Simulation summary

DFT-HSE06 run on CaMgVO₄F (C2/c, No. 15), Sr_Ca, sublattice concentration 1/4 finished: cell length a = 6.816 Å, lattice parameter b = 9.028 Å, lattice parameter c = 7.183 Å, ⟨d⟩ from the doped site to its 7 NNs = 2.564 Å, change in average atomic volume = 1.651 %
DFT-r2SCAN run on SrCuPtGe2 (I-4m2), Si substituting for Ge, 1 in 10 finished: cell length a = 4.318 Å, lattice parameter c = 10.28 Å, ⟨d⟩ from the doped site to its 5 NNs = 2.410 Å, change in average atomic volume = -0.602 %
DFT-r2SCAN run on Ga₆Al₂As₇Sb (Pmm2, No. 25), N_As (site 3 of 4), sublattice concentration 1/14 finished: cell length a = 7.990 Å, lattice parameter b = 7.995 Å, lattice parameter c = 5.644 Å, ⟨d⟩ from the doped site to its 4 NNs = 2.045 Å, change in average atomic volume = -4.095 %
DFT-r2SCAN run on MgIrZn (Imma, No. 74), Au_Ir, doped with 8.33% gold finished: cell length a = 4.921 Å, lattice parameter b = 5.540 Å, lattice parameter c = 6.937 Å, ⟨d⟩ from the doped site to its 12 NNs = 2.838 Å, change in average atomic volume = 0.773 %
DFT-PBEsol run on triiron silicide (Fm3̄m, No. 225), In_Si, sublattice concentration 1/8 finished: cell length a = 5.581 Å, ⟨d⟩ from the doped site to its 8 NNs = 2.526 Å, change in average atomic volume = 2.940 %
DFT-r2SCAN run on kotulskite (palladium monotelluride) (P6₃/mmc, No. 194) finished: cell length a = 4.184 Å, lattice parameter c = 5.741 Å, ρ = 8.930 g/cm3, mean nearest-neighbor separation = 2.810 Å, shortest nearest-neighbor distance = 2.810 Å; vs measured: a = 4.152, c = 5.67 Å (NiAs type), density = 9.18 g/cm³ (kotulskite, nickeline type)
DFT-r2SCAN run on Ti₃GeC (Cmcm, No. 63) finished: cell length a = 3.191 Å, lattice parameter b = 10.51 Å, lattice parameter c = 8.257 Å, ρ = 5.474 g/cm3, mean nearest-neighbor separation = 2.228 Å, shortest nearest-neighbor distance = 2.122 Å
DFT-PBEsol run on Co₃Ni₂Al₅, (101) thin film, around 11 Å thick, {510} surface in the parent cubic setting finished: cell length a = 2.819 Å, lattice parameter b = 14.68 Å, mean nearest-neighbor separation = 2.414 Å, thickness between the outermost atoms = 10.38 Å